Computed values

At the PBEsol level, CuBr in P63mc (remark: doubtful) shows a linear thermal expansion coefficient perpendicular to the c axis at 300 K of 11.27 ppm/°C. In experiments on CuBr (F-43m), the linear thermal expansion coefficient is 15.4 10⁻⁶/K (300 K).